r2SCAN gives TiW (space group Fd-3m) a maximum atomic magnetic moment μ_max of 0.66 Bohr magnetons, a magnetic polarization J of 0.30 T, a magnitude of the spin polarisation P at the Fermi energy of 23 % and a min(E_non-FM) − EFM of 7 meV per magnetic atom.
r2SCAN gives Ta2Ge(112) surface (space group #140) a surface energy σ of 1.99 J/m2.
r2SCAN predicts that Mn2ThSi2(001) surface (space group #139) has a surface energy σ of 1.80 J/m2.
r2SCAN gives Al2Ba3Ge3 (space group #62) a compression modulus of 35 GPa.
r2SCAN predicts that the (0001) surface of LaRhTeO6 (space group P-31c) (remark: perhaps lowered by a distortion) has a surface energy σ of 1.35 J/m2.
r2SCAN+U gives Sr3FeTiO7 (space group I4mm) a V/N of 12.7 Å³ per atom.
r2SCAN gives Pd2CaO4 (space group #88) a maximum atomic magnetic moment μ_max of 0.30 Bohr magnetons, a magnetic polarization J of 0.19 T, a magnitude of the spin polarisation P at the Fermi energy of 50 % and a min(E_non-FM) − EFM of 11 meV per magnetic atom.
r2SCAN+rVV10 gives ZnMg2Se2S (space group #36) a V/N of 23.6 Å³ per atom.
r2SCAN predicts that ZnCsP (space group #194) has a compression modulus of 38 GPa.
r2SCAN gives a dilute Pt solute in W2C (space group P-31m) a dilute heat of solution of Pt of 1.30 eV, a ΔH_sol(Pt) at saturation of 1.82 eV and a relaxation volume of the Pt solute of 1.9 Å3.
the study of adsorption in BEEF-vdW (on RPBE's structures) predicts that L12 Pd3Sc(111) surface has a BEEF-vdW ensemble uncertainty in the O adsorption energy of 0.23 eV, a BEEF-vdW ensemble spread in ΔE_ads(OOH) of 0.25 eV and a σ_BEEF-vdW(ΔE_ads(O) − ΔE_ads(OOH)) of 0.13 eV.
r2SCANh gives GaCdSbTe (space group #160) a calculated band gap Eg of 0.73 eV.
HSE06 gives H-type La2Si2O7 (space group P-1) a calculated band gap Eg of 6.84 eV.
r2SCAN+rVV10 gives MgCd2S3 (space group Cmc21) an Eb (hydrogenic donor) of 54.8 meV, an effective Bohr radius of a hydrogenic donor of 16.9 angstrom and a static permittivity εs in the screened Coulomb potential of a point charge of 7.8.
r2SCAN+rVV10 gives Cs2Ag2SnTe4 (space group C222) a calculated band gap Eg of 0.60 eV.
r2SCAN predicts that RhMn2Ti3(20-21) surface (space group #164) has a surface energy σ of 2.22 J/m2.
the study of doping limits (r2SCAN+rVV10, against HSE06's band edges) gives Ga4CdAs4S (space group #160) an E_pin(p-type) − E_VBM of -0.23 eV, a depth of the n-type pinning level below the bottom of the conduction band of -0.08 eV and a larger of the doping-limit offsets EC − E_lim(n) and E_lim(p) − EV of -0.08 eV.
r2SCAN gives Y2TaRu5B2 (space group P4/mbm) an elongation ratio of the Wulff shape of 1, an equilibrium crystal shape (ECS) flatness of 1, a Wulff area ratio A_{hkl}/A_total for the dominant form of 24 %, a ⟨γ⟩_Wulff of 2.325 J/m2, an E_f of a 5 nm nanoparticle of -0.279 eV per atom and an equilibrium crystal shape (ECS) sphericity Ψ of 0.96.
r2SCAN predicts that InAu4Cu3 (space group #139) has a shear modulus μ of 21 GPa and a Young's modulus of elasticity of 61 GPa.
r2SCAN+rVV10 predicts that La4PS3 (space group #139) has an elongation ratio of the Wulff shape of 1, an equilibrium crystal shape (ECS) flatness of 1, a ⟨γ⟩_Wulff of 0.84 J/m2, an E_f of a 5 nm nanoparticle of -2.138 eV per atom and a {001} Wulff area fraction of 33.3 %.
the study of a defect (r2SCAN, against HSE06's band edges) predicts that Ag_i in wurtzite-stannite HgCu2GeS4 has a formation energy of the defect with the Fermi level at mid-gap, under growth conditions that favour it of 1.38 eV and a formation energy of the interstitial with the Fermi level at midgap, referenced to the pure element of 1.27 eV.
r2SCAN gives TaMgLaCaO6(010) surface (space group #7) a surface energy σ of 1.35 J/m2.
r2SCAN+rVV10 predicts that the (112) surface of ScRhSi (space group Pnma) has an E_vac − EF of 4.10 eV.
r2SCAN+rVV10 gives ZnAg2Y2 (space group #71) (remark: the magnetic order is undecided) a total magnetic moment per atom of 0.09 Bohr magnetons per atom.